Relaxed structures from a DFT study of Hf(MeCp)2Me(OMe) adsorbed on TiN(111), with a full layer of NH in the places of the next N

They can include metastable forms and reference structures, such as a clean host or a free molecule. Learned potentials proposed many of the starting structures, and made any amorphous part.

A slab (C14H39HfN76O20Ti76), relaxed in r2SCAN+rVV10 with the first 76 atoms held:
226
Lattice="13.0203 0 0 -6.5102 11.2759 0 0 0 34" pbc="T T F"
O 1.713 0.198 5
O 6.853 0.791 5
O 11.992 1.385 5
O 4.112 1.978 5
O 9.251 2.572 5
O 1.371 3.165 5
O 6.51 3.759 5
O -1.371 4.352 5
O 3.769 4.946 5
O 8.909 5.539 5
O 1.028 6.133 5
O 6.168 6.726 5
O -1.713 7.319 5
O 3.426 7.913 5
O -4.454 8.506 5
O 0.685 9.1 5
O 5.825 9.693 5
O -2.056 10.287 5
O 3.084 10.88 5
Ti 3.426 0.396 5.95
Ti 8.566 0.989 5.95
Ti 0.685 1.583 5.95
Ti 5.825 2.176 5.95
Ti 10.964 2.769 5.95
Ti 3.084 3.363 5.95
Ti 8.223 3.957 5.95
Ti 0.343 4.55 5.95
Ti 5.482 5.143 5.95
Ti -2.398 5.737 5.95
Ti 2.741 6.33 5.95
Ti 7.881 6.924 5.95
Ti 0 7.517 5.95
Ti 5.14 8.111 5.95
Ti -2.741 8.704 5.95
Ti 2.398 9.298 5.95
Ti -5.482 9.891 5.95
Ti -0.343 10.485 5.95
Ti 4.797 11.078 5.95
N 0 0 7.17
N 5.14 0.594 7.17
N 10.279 1.187 7.17
N 2.398 1.78 7.17
N 7.538 2.374 7.17
N -0.343 2.967 7.17
N 4.797 3.561 7.17
N 9.937 4.154 7.17
N 2.056 4.748 7.17
N 7.195 5.341 7.17
N -0.685 5.935 7.17
N 4.454 6.528 7.17
N -3.426 7.122 7.17
N 1.713 7.715 7.17
N 6.853 8.309 7.17
N -1.028 8.902 7.17
N 4.112 9.495 7.17
N -3.769 10.089 7.17
N 1.371 10.682 7.17
Ti 1.713 0.198 8.389
Ti 6.853 0.791 8.389
Ti 11.992 1.385 8.389
Ti 4.112 1.978 8.389
Ti 9.251 2.572 8.389
Ti 1.371 3.165 8.389
Ti 6.51 3.759 8.389
Ti -1.371 4.352 8.389
Ti 3.769 4.946 8.389
Ti 8.909 5.539 8.389
Ti 1.028 6.133 8.389
Ti 6.168 6.726 8.389
Ti -1.713 7.319 8.389
Ti 3.426 7.913 8.389
Ti -4.454 8.506 8.389
Ti 0.685 9.1 8.389
Ti 5.825 9.693 8.389
Ti -2.056 10.287 8.389
Ti 3.084 10.88 8.389
N 3.427 0.396 9.61
N 8.566 0.99 9.609
N 0.687 1.582 9.608
N 5.826 2.176 9.61
N 10.964 2.769 9.608
N 3.086 3.363 9.609
N 8.223 3.957 9.61
N 0.344 4.551 9.608
N 5.483 5.143 9.61
N -2.398 5.737 9.609
N 2.742 6.332 9.609
N 7.881 6.924 9.61
N 0.001 7.519 9.61
N 5.14 8.111 9.609
N -2.74 8.704 9.61
N 2.398 9.298 9.61
N -5.481 9.891 9.61
N -0.342 10.484 9.611
N 4.798 11.078 9.608
Ti 0.002 0.001 10.831
Ti 5.141 0.594 10.833
Ti 10.279 1.187 10.831
Ti 2.4 1.783 10.833
Ti 7.539 2.374 10.835
Ti -0.339 2.965 10.823
Ti 4.798 3.561 10.831
Ti 9.935 4.154 10.828
Ti 2.06 4.748 10.831
Ti 7.197 5.34 10.834
Ti -0.683 5.938 10.829
Ti 4.459 6.53 10.832
Ti -3.424 7.121 10.834
Ti 1.715 7.716 10.833
Ti 6.854 8.31 10.831
Ti -1.026 8.902 10.837
Ti 4.113 9.496 10.831
Ti -3.766 10.088 10.83
Ti 1.372 10.685 10.83
N 11.994 1.385 12.046
N 1.372 3.163 12.048
N -1.372 4.352 12.038
N 1.029 6.136 12.05
N -4.455 8.509 12.049
N 5.826 9.694 12.05
N 3.083 10.881 12.049
N 1.713 0.198 12.05
N 6.854 0.791 12.052
N 4.114 1.979 12.051
N 9.25 2.574 12.051
N 6.513 3.759 12.053
N 3.771 4.945 12.05
N 8.909 5.537 12.052
N 6.167 6.727 12.05
N -1.71 7.319 12.056
N 3.427 7.913 12.05
N 0.685 9.098 12.053
N -2.056 10.287 12.052
Ti 3.429 0.395 13.28
Ti 8.567 0.99 13.284
Ti 0.683 1.587 13.288
Ti 5.826 2.178 13.283
Ti 10.967 2.77 13.271
Ti 3.088 3.36 13.285
Ti 8.231 3.96 13.297
Ti 0.35 4.546 13.26
Ti 5.482 5.143 13.283
Ti -2.4 5.74 13.282
Ti 2.743 6.332 13.282
Ti 7.875 6.926 13.276
Ti -0.002 7.509 13.304
Ti 5.138 8.112 13.283
Ti -2.741 8.707 13.284
Ti 2.399 9.3 13.279
Ti -5.483 9.894 13.286
Ti -0.34 10.487 13.283
Ti 4.8 11.078 13.278
N 10.282 1.188 14.346
N -0.346 2.977 14.341
N 2.056 4.747 14.347
N -0.683 5.923 14.349
N -3.432 7.125 14.344
N -0.001 0 14.352
N 5.141 0.593 14.355
N 2.399 1.781 14.357
N 7.54 2.374 14.358
N 4.798 3.561 14.359
N 9.946 4.156 14.358
N 7.196 5.344 14.358
N 4.453 6.528 14.357
N 1.715 7.715 14.357
N 6.853 8.308 14.355
N -1.028 8.903 14.359
N 4.112 9.497 14.354
N -3.769 10.09 14.357
N 1.372 10.683 14.357
H -0.675 5.735 15.345
H -0.016 0.034 15.366
H 5.141 0.595 15.37
H 10.306 1.175 15.359
H 2.408 1.746 15.371
H 7.532 2.37 15.372
H -0.394 3.026 15.352
H 4.805 3.561 15.374
H 10.042 4.127 15.369
H 2.072 4.756 15.36
H 7.188 5.347 15.372
H 4.459 6.524 15.371
H -3.475 7.129 15.356
H 1.742 7.743 15.37
H 6.851 8.316 15.369
H -1.02 8.918 15.374
H 4.125 9.509 15.368
H -3.775 10.095 15.372
H 1.377 10.682 15.372
H -1.819 6.673 16.633
H 0.925 6.092 16.726
H 0.384 1.804 16.767
H 11.692 1.414 16.919
H 9.243 2.046 17.169
H 2.041 3.557 17.218
H -3.235 5.785 17.216
H 8.833 3.749 17.353
C -2.182 6.017 17.432
C -0.432 1.69 17.486
O -1.412 4.851 17.505
H 2.202 6.802 17.715
C 1.216 6.328 17.752
C 8.899 2.797 17.883
H -0.178 0.827 18.114
H 0.509 7.063 18.141
H 7.885 2.52 18.186
C 1.709 3.83 18.211
H -2.148 6.579 18.374
C 1.261 5.106 18.605
Hf -0.755 3.519 18.775
C 9.805 2.88 19.068
H 10.622 0.821 19.201
H 1.926 1.915 19.337
C 1.649 2.959 19.333
C 10.578 1.822 19.602
H 9.615 4.996 19.722
C 10.044 4.017 19.877
C 0.859 5.008 19.962
C 1.141 3.69 20.419
H 0.468 5.819 20.559
C 11.292 2.299 20.724
C -2.058 3.667 20.892
H 11.966 1.723 21.339
H 0.97 3.315 21.416
H -1.683 4.323 21.663

A slab (C14H39HfN76O20Ti76), relaxed in r2SCAN+rVV10 with the first 76 atoms held:
226
Lattice="13.0203 0 0 -6.5102 11.2759 0 0 0 34" pbc="T T F"
O 1.713 0.198 5
O 6.853 0.791 5
O 11.992 1.385 5
O 4.112 1.978 5
O 9.251 2.572 5
O 1.371 3.165 5
O 6.51 3.759 5
O -1.371 4.352 5
O 3.769 4.946 5
O 8.909 5.539 5
O 1.028 6.133 5
O 6.168 6.726 5
O -1.713 7.319 5
O 3.426 7.913 5
O -4.454 8.506 5
O 0.685 9.1 5
O 5.825 9.693 5
O -2.056 10.287 5
O 3.084 10.88 5
Ti 3.426 0.396 5.95
Ti 8.566 0.989 5.95
Ti 0.685 1.583 5.95
Ti 5.825 2.176 5.95
Ti 10.964 2.769 5.95
Ti 3.084 3.363 5.95
Ti 8.223 3.957 5.95
Ti 0.343 4.55 5.95
Ti 5.482 5.143 5.95
Ti -2.398 5.737 5.95
Ti 2.741 6.33 5.95
Ti 7.881 6.924 5.95
Ti 0 7.517 5.95
Ti 5.14 8.111 5.95
Ti -2.741 8.704 5.95
Ti 2.398 9.298 5.95
Ti -5.482 9.891 5.95
Ti -0.343 10.485 5.95
Ti 4.797 11.078 5.95
N 0 0 7.17
N 5.14 0.594 7.17
N 10.279 1.187 7.17
N 2.398 1.78 7.17
N 7.538 2.374 7.17
N -0.343 2.967 7.17
N 4.797 3.561 7.17
N 9.937 4.154 7.17
N 2.056 4.748 7.17
N 7.195 5.341 7.17
N -0.685 5.935 7.17
N 4.454 6.528 7.17
N -3.426 7.122 7.17
N 1.713 7.715 7.17
N 6.853 8.309 7.17
N -1.028 8.902 7.17
N 4.112 9.495 7.17
N -3.769 10.089 7.17
N 1.371 10.682 7.17
Ti 1.713 0.198 8.389
Ti 6.853 0.791 8.389
Ti 11.992 1.385 8.389
Ti 4.112 1.978 8.389
Ti 9.251 2.572 8.389
Ti 1.371 3.165 8.389
Ti 6.51 3.759 8.389
Ti -1.371 4.352 8.389
Ti 3.769 4.946 8.389
Ti 8.909 5.539 8.389
Ti 1.028 6.133 8.389
Ti 6.168 6.726 8.389
Ti -1.713 7.319 8.389
Ti 3.426 7.913 8.389
Ti -4.454 8.506 8.389
Ti 0.685 9.1 8.389
Ti 5.825 9.693 8.389
Ti -2.056 10.287 8.389
Ti 3.084 10.88 8.389
N 3.427 0.396 9.609
N 8.566 0.99 9.61
N 0.685 1.584 9.609
N 5.826 2.177 9.61
N 10.965 2.77 9.609
N 3.085 3.364 9.61
N 8.224 3.956 9.61
N 0.344 4.55 9.61
N 5.483 5.143 9.61
N -2.398 5.737 9.61
N 2.741 6.33 9.61
N 7.883 6.925 9.609
N 0 7.517 9.61
N 5.14 8.111 9.609
N -2.74 8.704 9.61
N 2.399 9.298 9.609
N -5.481 9.891 9.609
N -0.342 10.485 9.61
N 4.797 11.078 9.609
Ti 0.001 0.001 10.828
Ti 5.143 0.597 10.832
Ti 10.282 1.188 10.832
Ti 2.4 1.783 10.83
Ti 7.54 2.374 10.834
Ti -0.343 2.969 10.832
Ti 4.798 3.56 10.835
Ti 9.938 4.154 10.832
Ti 2.057 4.749 10.833
Ti 7.199 5.342 10.828
Ti -0.683 5.934 10.832
Ti 4.456 6.529 10.829
Ti -3.423 7.123 10.835
Ti 1.715 7.716 10.831
Ti 6.854 8.308 10.832
Ti -1.026 8.9 10.831
Ti 4.112 9.497 10.83
Ti -3.767 10.087 10.829
Ti 1.374 10.682 10.83
N 1.711 0.197 12.044
N 11.992 1.385 12.05
N 6.168 6.726 12.047
N 3.427 7.913 12.05
N 0.688 9.099 12.048
N 5.826 9.695 12.048
N -2.055 10.283 12.047
N 6.854 0.793 12.051
N 4.114 1.981 12.053
N 9.252 2.572 12.052
N 1.371 3.166 12.051
N 6.512 3.758 12.051
N -1.371 4.353 12.052
N 3.768 4.946 12.05
N 8.909 5.539 12.051
N 1.029 6.132 12.051
N -1.714 7.321 12.054
N -4.451 8.508 12.054
N 3.084 10.88 12.051
Ti 3.428 0.399 13.265
Ti 8.566 0.989 13.283
Ti 0.681 1.583 13.276
Ti 5.824 2.175 13.295
Ti 10.963 2.771 13.284
Ti 3.084 3.361 13.291
Ti 8.223 3.959 13.286
Ti 0.344 4.548 13.285
Ti 5.485 5.149 13.272
Ti -2.395 5.736 13.282
Ti 2.743 6.329 13.284
Ti 7.879 6.927 13.28
Ti 0.002 7.515 13.278
Ti 5.139 8.112 13.28
Ti -2.742 8.709 13.305
Ti 2.4 9.297 13.285
Ti -5.479 9.892 13.285
Ti -0.338 10.484 13.272
Ti 4.798 11.078 13.282
N 5.14 0.588 14.345
N 2.394 1.775 14.346
N 6.847 8.306 14.341
N 0.002 0.001 14.354
N 10.28 1.186 14.356
N 7.539 2.374 14.359
N -0.342 2.965 14.356
N 4.799 3.564 14.355
N 9.937 4.156 14.358
N 2.057 4.747 14.36
N 7.195 5.343 14.354
N -0.684 5.934 14.356
N 4.456 6.527 14.352
N -3.427 7.121 14.359
N 1.713 7.715 14.356
N -1.024 8.905 14.354
N 4.113 9.495 14.355
N -3.766 10.098 14.352
N 1.37 10.681 14.354
H 5.109 0.507 15.355
H 10.284 1.183 15.37
H 2.359 1.725 15.357
H 7.543 2.368 15.373
H -0.34 2.96 15.371
H 4.83 3.643 15.366
H 9.943 4.153 15.372
H 2.056 4.747 15.374
H 7.195 5.359 15.369
H -0.677 5.933 15.371
H 4.47 6.538 15.367
H -3.457 7.07 15.372
H 1.716 7.707 15.37
H 6.86 8.332 15.356
H -0.954 8.902 15.365
H 4.128 9.488 15.37
H -3.745 10.196 15.362
H 1.383 10.682 15.368
H -6.507 11.269 15.368
H 4.179 1.91 16.397
H -4.562 8.72 16.643
H -0.581 10.531 16.825
H -2.143 8.228 16.982
H 7.193 9.899 16.994
H 0.954 1.316 17.199
C 3.898 1.719 17.437
C -5.102 9.218 17.454
O 3.534 0.379 17.604
H 3.073 2.398 17.692
H 0.695 9.779 17.783
C -0.256 10.318 17.845
H -0.638 1.185 17.938
H 7.345 8.447 17.981
C -2.095 8.503 18.027
C 0.393 1.49 18.124
H 4.753 1.975 18.076
H 0.397 2.566 18.311
H -0.068 11.268 18.346
C -1.268 9.504 18.578
Hf -3.686 10.316 18.826
H -3.601 7.143 18.955
C -2.873 7.931 19.072
C 0.968 0.735 19.282
H 6.191 10.206 19.362
C -5.994 10.759 19.762
H 2.667 2.005 19.959
C -1.581 9.592 19.958
C 2.082 1.104 20.076
C -2.543 8.591 20.267
H -1.114 10.266 20.663
C -5.167 10.353 20.833
C 2.321 0.084 21.026
H -2.96 8.394 21.242
H -5.273 9.446 21.409
H 3.097 0.085 21.776
